Calculated properties

compound  symmetry  functional  result  expt.
Sr2LaSbO6  P21/c  r2SCAN shifted to the HSE06 gap  refractive index in the long-wavelength limit 1.88; ε_∞ 3.55; index of refraction n for 589 nm light 1.91; static electronic birefringence 0.015; optical birefringence at 589 nm 0.016; Abbe number V_d 45  -
Li2HfCl6  P-31c  r2SCAN+rVV10 shifted to the HSE06 gap  refractive index in the long-wavelength limit 1.82; ε_∞ 3.30; index of refraction n for 589 nm light 1.85; static electronic birefringence 0.023; optical birefringence at 589 nm 0.025; Abbe number V_d 34  -
PbInF4  P-1  r2SCAN shifted to the HSE06 gap  refractive index in the long-wavelength limit 1.79; ε_∞ 3.21; index of refraction n for 589 nm light 1.84; static electronic birefringence 0.025; optical birefringence at 589 nm 0.031; Abbe number V_d 21  -
RbSrCuF6  Imma  r2SCAN shifted to the HSE06 gap  refractive index in the long-wavelength limit 1.56; ε_∞ 2.42; index of refraction n for 589 nm light 1.59; static electronic birefringence 0.022; optical birefringence at 589 nm 0.033; Abbe number V_d 18  -
Cs2CdZnCl6  Fm-3m  r2SCAN+rVV10 shifted to the HSE06 gap  refractive index in the long-wavelength limit 1.83; ε_∞ 3.36; index of refraction n for 589 nm light 1.87; Abbe number V_d 29; E_onset (direct absorption, α = 1/μm) 3.53 eV; theoretical absorption threshold measured from the band-gap energy 0.40 eV  -
BBO (BaB2O4)  Imma  r2SCAN shifted to the HSE06 gap  refractive index in the long-wavelength limit 1.72; ε_∞ 2.94; index of refraction n for 589 nm light 1.73; static electronic birefringence 0.019; optical birefringence at 589 nm 0.019; Abbe number V_d 81  BaB2O4 (β, R3c): refractive index = 1.66 (single crystal), size of the birefringence = 0.12 (single crystal, at 532 nm)
Rb2AgCuCl4  Fddd  r2SCAN+rVV10 shifted to the HSE06 gap  refractive index in the long-wavelength limit 1.70; ε_∞ 2.90; index of refraction n for 589 nm light 1.73; static electronic birefringence 0.031; optical birefringence at 589 nm 0.031; Abbe number V_d 38  -
Sr3TiNb4O15  Pc  r2SCAN shifted to the HSE06 gap  refractive index in the long-wavelength limit 2.14; ε_∞ 4.59; index of refraction n for 589 nm light 2.21; static electronic birefringence 0.073; optical birefringence at 589 nm 0.089; Abbe number V_d 23  -
β-cadmium orthotellurate  -  r2SCAN shifted to the HSE06 gap  refractive index in the long-wavelength limit 1.96; ε_∞ 3.85; index of refraction n for 589 nm light 2.02; static electronic birefringence 0.008; optical birefringence at 589 nm 0.006; E_onset (direct absorption, α = 1/μm) 3.35 eV  -
scheelite-type potassium perruthenate  -  r2SCAN shifted to the HSE06 gap  refractive index in the long-wavelength limit 2.06; ε_∞ 4.22; index of refraction n for 589 nm light 2.12; static electronic birefringence 0.058; optical birefringence at 589 nm 0.301; E_onset (direct absorption, α = 1/μm) 1.77 eV  -
RbLiNbBr6  P-31c  r2SCAN+rVV10 shifted to the HSE06 gap  refractive index in the long-wavelength limit 1.91; ε_∞ 3.66; index of refraction n for 589 nm light 1.87; static electronic birefringence 0.022; optical birefringence at 589 nm 0.044; E_onset (direct absorption, α = 1/μm) 1.58 eV  -
Rb3Tm2SbTe6  C2/m  r2SCAN+rVV10 shifted to the HSE06 gap  refractive index in the long-wavelength limit 2.75; ε_∞ 7.58; index of refraction n for 589 nm light 3.24; static electronic birefringence 0.262; optical birefringence at 589 nm 0.534; E_onset (direct absorption, α = 1/μm) 2.62 eV  -
K2LiBO3  C2  r2SCAN shifted to the HSE06 gap  refractive index in the long-wavelength limit 1.57; ε_∞ 2.47; index of refraction n for 589 nm light 1.59; static electronic birefringence 0.030; optical birefringence at 589 nm 0.031; Abbe number V_d 63  -
Zn2FeV3O8  R-3m  r2SCAN+U shifted to the HSE06 gap  refractive index in the long-wavelength limit 2.23; ε_∞ 4.97; index of refraction n for 589 nm light 2.52; static electronic birefringence 0.058; optical birefringence at 589 nm 0.177; E_onset (direct absorption, α = 1/μm) 2.34 eV  -
RbKSb2S4  C2  r2SCAN+rVV10 shifted to the HSE06 gap  refractive index in the long-wavelength limit 2.36; ε_∞ 5.55; index of refraction n for 589 nm light 2.57; static electronic birefringence 0.545; optical birefringence at 589 nm 0.742; E_onset (direct absorption, α = 1/μm) 2.54 eV  -
CsPH2Cl8  P-1  r2SCAN+rVV10 shifted to the HSE06 gap  refractive index in the long-wavelength limit 1.74; ε_∞ 3.03; index of refraction n for 589 nm light 1.77; static electronic birefringence 0.056; optical birefringence at 589 nm 0.058; Abbe number V_d 33  -
Rb2PdBr3F  Amm2  r2SCAN+rVV10 shifted to the HSE06 gap  refractive index in the long-wavelength limit 1.81; ε_∞ 3.27; index of refraction n for 589 nm light 1.87; static electronic birefringence 0.291; optical birefringence at 589 nm 0.362; E_onset (direct absorption, α = 1/μm) 3.24 eV  -
Cs3MnO4  Imm2  r2SCAN+U shifted to the HSE06 gap  refractive index in the long-wavelength limit 1.79; ε_∞ 3.19; index of refraction n for 589 nm light 1.83; static electronic birefringence 0.012; optical birefringence at 589 nm 0.012; Abbe number V_d 26  -
C6H10Cl6N4Sn  P21/c  r2SCAN+rVV10 shifted to the HSE06 gap  refractive index in the long-wavelength limit 1.75; ε_∞ 3.08; index of refraction n for 589 nm light 1.79; static electronic birefringence 0.146; optical birefringence at 589 nm 0.158; Abbe number V_d 32  -
Na2GaCrF8  Cmmm  r2SCAN+U shifted to the HSE06 gap  refractive index in the long-wavelength limit 1.43; ε_∞ 2.05; index of refraction n for 589 nm light 1.44; static electronic birefringence 0.049; optical birefringence at 589 nm 0.052; Abbe number V_d 78  -
K3Ni2SbO6  C2/m  r2SCAN+U shifted to the HSE06 gap  refractive index in the long-wavelength limit 1.87; ε_∞ 3.48; index of refraction n for 589 nm light 1.90; static electronic birefringence 0.074; optical birefringence at 589 nm 0.083; Abbe number V_d 37  -
Tl3SbSe3  P213  r2SCAN+rVV10 shifted to the HSE06 gap  refractive index in the long-wavelength limit 3.26; ε_∞ 10.6; index of refraction n for 589 nm light 4.12; E_onset (direct absorption, α = 1/μm) 1.70 eV; theoretical absorption threshold measured from the band-gap energy 0.19 eV; E_onset (direct absorption, α = 10/μm) 2.18 eV  -
Ni3(PO4)(P2O7)  P21/c  r2SCAN+U shifted to the HSE06 gap  refractive index in the long-wavelength limit 2.34; ε_∞ 5.49; index of refraction n for 589 nm light 1.48; static electronic birefringence 0.729; optical birefringence at 589 nm 0.528; E_onset (direct absorption, α = 1/μm) 1.02 eV  -
Na3Ta2NbN6  C2/m  r2SCAN shifted to the HSE06 gap  refractive index in the long-wavelength limit 2.79; ε_∞ 7.80; index of refraction n for 589 nm light 3.13; static electronic birefringence 0.652; optical birefringence at 589 nm 0.901; E_onset (direct absorption, α = 1/μm) 2.59 eV  -
Tl3LaCe2Se6  C2/m  r2SCAN+rVV10 shifted to the HSE06 gap  refractive index in the long-wavelength limit 2.46; ε_∞ 6.06; index of refraction n for 589 nm light 2.59; static electronic birefringence 0.005; optical birefringence at 589 nm 0.001; E_onset (direct absorption, α = 1/μm) 2.59 eV  -
In2V3Cl8  C2/m  r2SCAN+U+rVV10 shifted to the HSE06 gap  refractive index in the long-wavelength limit 1.92; ε_∞ 3.69; index of refraction n for 589 nm light 1.98; static electronic birefringence 0.028; optical birefringence at 589 nm 0.029; Abbe number V_d 20  -
RbBaPaS4  I4mm  r2SCAN+rVV10 shifted to the HSE06 gap  refractive index in the long-wavelength limit 2.27; ε_∞ 5.14; index of refraction n for 589 nm light 2.45; static electronic birefringence 0.044; optical birefringence at 589 nm 0.018; E_onset (direct absorption, α = 1/μm) 2.79 eV  -
BaPbMnS3  Cmcm  r2SCAN+rVV10 shifted to the HSE06 gap  refractive index in the long-wavelength limit 2.54; ε_∞ 6.44; index of refraction n for 589 nm light 2.75; static electronic birefringence 0.135; optical birefringence at 589 nm 0.247; E_onset (direct absorption, α = 1/μm) 2.43 eV  -
Cs2K5O2Cl3  I4/mmm  r2SCAN+rVV10 shifted to the HSE06 gap  refractive index in the long-wavelength limit 1.62; ε_∞ 2.63; index of refraction n for 589 nm light 1.66; static electronic birefringence 0.083; optical birefringence at 589 nm 0.111; E_onset (direct absorption, α = 1/μm) 2.61 eV  -
Cs2PdI2Br4  I4/mmm  r2SCAN+rVV10 shifted to the HSE06 gap  refractive index in the long-wavelength limit 2.81; ε_∞ 7.92; static electronic birefringence 1.469; optical birefringence at 589 nm 0.616; E_onset (direct absorption, α = 1/μm) 1.59 eV; theoretical absorption threshold measured from the band-gap energy 0.39 eV  -
Rh2UO6  P42/mnm  r2SCAN shifted to the HSE06 gap  refractive index in the long-wavelength limit 2.79; ε_∞ 7.81; index of refraction n for 589 nm light 3.14; static electronic birefringence 0.057; optical birefringence at 589 nm 0.010; E_onset (direct absorption, α = 1/μm) 2.25 eV  -
KCaAlTe3  Cmcm  r2SCAN+rVV10 shifted to the HSE06 gap  refractive index in the long-wavelength limit 2.36; ε_∞ 5.55; index of refraction n for 589 nm light 2.54; static electronic birefringence 0.063; optical birefringence at 589 nm 0.071; E_onset (direct absorption, α = 1/μm) 2.51 eV  -